Calculated properties

According to DFT (r2SCAN), the (11-20) surface of NiPt (P-6m2) (5.4 Å film) has a magnetic moment of 0.63 μB per atom.